With r²SCAN+rVV10, we obtain for tetragonal GeSi<sub>2</sub>S<sub>6</sub> (I-42d, no. 122) a calculated electronic band gap of 3.10 eV.